Q: What does rev-vdW-DF2 give for (CH3)2NNH2 adsorbed on Ru(0001) precovered with 2.9 PF3 per nm² (1.02 nm² cell)?
A: The shortest bond from adsorbate N to surface Ru is 2.20 Å, the C-N bond length within the adsorbate is 1.48 Å and the N-N bond length within the adsorbate is 1.49 Å.